DFT results

Within r²SCAN + SOC, C12H16N2O4 in #14 is found to have an energy separation of the spin-split valence bands of 0.00 meV, a valence-band spin-splitting coefficient α of 0.00 eV Å, a spin splitting ΔCB of 0.00 meV and a spin-splitting coefficient α for conduction electrons of 0.00 eV Å.
BaRhAs in #198 was studied in r²SCAN+rVV10, where its abs. cross section per particle volume (small sphere in water, 400–700 nm) equals 19 μm²/μm³ and its abs. cross section per particle volume (small sphere in water, 700–1350 nm) equals 6.9 μm²/μm³.
Within r²SCAN, La3Y3Al22 in #8 is found to have a 44 component of the elastic stiffness tensor in Voigt notation of 59.1 GPa, a 55 component of the elastic stiffness tensor in Voigt notation of 34.3 GPa, a 66 component of the elastic stiffness tensor in Voigt notation of 58.8 GPa, a 15 component of the elastic stiffness tensor in Voigt notation of 8.1 GPa, a 25 component of the elastic stiffness tensor in Voigt notation of -0.9 GPa and a 35 component of the elastic stiffness tensor in Voigt notation of -3.1 GPa.
MgNi4CoO8 in #2 was studied in HSE06, where its max abs(m) in Ni atomic spheres equals 1.72 μB and its max abs(m) in Co atomic spheres equals 1.05 μB.